Task: estimate the DFT-r2SCAN result for NiRuSb4 (space group P2/m).
Answer: Fermi-level density of states g(E_F) in the presence of SOC 0.21 per eV per atom

Q: What does DFT-r2SCAN give for Sc3AuGa2 (space group P4/mmm)?
A: The Fermi-level density of states g(E_F) in the presence of SOC is 0.56 per eV per atom.

Task: estimate the DFT-r2SCAN result for Y2Pt8B (space group Amm2).
Answer: Fermi-level density of states g(E_F) in the presence of SOC 0.42 per eV per atom and E_coh with spin-orbit coupling 5.87 eV/atom

Task: estimate the DFT-r2SCAN result for Pt2ZnAl2 (space group P-3m1).
Answer: Fermi-level density of states g(E_F) in the presence of SOC 0.30 per eV per atom and E_coh with spin-orbit coupling 4.67 eV/atom

Q: What does DFT-r2SCAN give for BaNi5Sb2 (space group Immm)?
A: The Fermi-level density of states g(E_F) in the presence of SOC is 0.88 per eV per atom.

Q: What does DFT-r2SCAN give for half-Heusler MnPdSb?
A: The Fermi-level density of states g(E_F) in the presence of SOC is 0.30 per eV per atom.

Task: estimate the DFT-r2SCAN result for Ti2PtGe2 (space group C2/m).
Answer: Fermi-level density of states g(E_F) in the presence of SOC 0.53 per eV per atom

Q: What does DFT-r2SCAN give for Pt5Ag2Zn (space group I4/mmm)?
A: The Fermi-level density of states g(E_F) in the presence of SOC is 0.75 per eV per atom.